{"formula": "OCH₃-terminated α-cristobalite SiO₂(101) (4.9 OCH₃/nm²)", "case": "reaction RuO4 → RuO4* (with its Ru=O added across a bond of the surface's Si, which opens), lateral cell area: 1.63 nm²", "xc": "r2SCAN+rVV10", "remark": "not checked against measurements; the product is barely a minimum", "reaction energy with the products still adsorbed, referenced to the separated reactants [eV]": 1.36}
{"formula": "clean Cu(111)", "case": "reaction Ru(chd)(CO)3 → Ru(CO)3* + chd* (Ru(chd)(CO)3 = tricarbonyl(1,3-cyclohexadiene)ruthenium) at a full inhibitor layer of 3-hexyne (bound by hexyne → C6H9* + ½ H2; 2.7 per nm²), less one molecule per cell,, lateral cell area: 1.48 nm²", "xc": "rev-vdW-DF2//r2SCAN+rVV10", "remark": "not checked against measurements; the inhibitors move aside, over an unknown barrier", "reaction energy with the products still adsorbed, referenced to the separated reactants [eV]": -0.65}
{"formula": "TiN (100), bare", "case": "reaction RuCpEt(CO)2 → Ru(C5H5)Et(CO)* + CO* (RuCpEt(CO)2 = dicarbonyl(cyclopentadienyl)(ethyl)ruthenium) at a full inhibitor layer of aniline (bound by aniline → C6H6N* + ½ H2; 4.5 per nm²), less one molecule per cell,, lateral cell area: 1.78 nm²", "xc": "rev-vdW-DF2//r2SCAN+rVV10", "remark": "not checked against measurements", "reaction energy with the products still adsorbed, referenced to the separated reactants [eV]": 1.05}
{"formula": "clean Ru(101̄0)", "case": "reaction Ru(EtCp)2 → Ru(EtCp)* + EtCp* (Ru(EtCp)2 = bis(ethylcyclopentadienyl)ruthenium), lateral cell area: 0.92 nm²", "xc": "RPBE//r2SCAN+rVV10", "remark": "not checked against measurements; its electronic state is in doubt; r2SCAN+rVV10's magnetism here may be an artefact", "reaction energy from the separated reactants to the adsorbed products, with the surface annealed [eV]": -0.43}
{"formula": "a-HfO₂ (6.7 OH/nm²)", "case": "reaction O-H* + Hf(OiPr)4 → O-Hf(OiPr)3* + iPrOH (Hf(OiPr)4 = tetraisopropoxohafnium) at a full inhibitor layer of bis(dimethylamino)dimethylsilane (bound by SiMe2(NMe2)2 + H* → SiC4H12N* + C2H7N; 1.7 per nm²), lateral cell area: 1.19 nm²", "xc": "r2SCAN+rVV10", "remark": "not checked against measurements; a surface atom is drawn up, over an unknown barrier; one patch of a glass that a learned potential made", "reaction energy with the products still adsorbed, referenced to the separated reactants [eV]": -0.38, "energy of the separated products relative to the separated reactants [eV]": 0.46}
{"formula": "amorphous WO3 with 4.1 OH per nm² (a model of tungsten's native oxide), carrying the product of O-H* + Ru(cymene)(chd) → O-Ru(chd)(cymene·H)*", "case": "reaction Ru(chd)(cymene·H)* + H2 → RuH(chd)* + cymene·H2 (with further changes of bonds), 1.46 nm² cell", "xc": "r2SCAN+rVV10", "remark": "not checked against measurements; one patch of a glass that a learned potential made; other bonds change too", "reaction energy with the products still adsorbed, referenced to the separated reactants [eV]": -0.38, "energy of the separated products relative to the separated reactants [eV]": 1.24, "desorption energy of the gaseous by-product [eV]": 1.63}
{"formula": "disordered RuO₂ layer on Ru(0001), with 3.8 OH per nm² (a model of ruthenium's native oxide)", "case": "reaction [C4H9O3P]H* + Ru(EtCp)2 → [C4H9O3P]Ru(EtCp)* + EtCpH (Ru(EtCp)2 = bis(ethylcyclopentadienyl)ruthenium) at a full inhibitor layer of butylphosphonic acid (bound by BuPO3H2 + OH* → PC4H10O3* + H2O; 3.8 per nm²), less one molecule per cell,, lateral cell area: 1.57 nm²", "xc": "r2SCAN+rVV10", "remark": "not checked against measurements; its electronic state is in doubt; one patch of a glass that a learned potential made; the reference layer relaxed to a lower form", "reaction energy with the products still adsorbed, referenced to the separated reactants [eV]": 0.35, "energy of the separated products relative to the separated reactants [eV]": 1.27}
{"formula": "bare NiSi(010), in the setting Pnma, whose b is the shortest axis", "case": "reaction MoF6 → MoF5* + F*, 1.13 nm² cell", "xc": "r2SCAN+rVV10", "remark": "not checked against measurements; the slab has a lower form", "reaction energy with the products still adsorbed, referenced to the separated reactants [eV]": -3.73}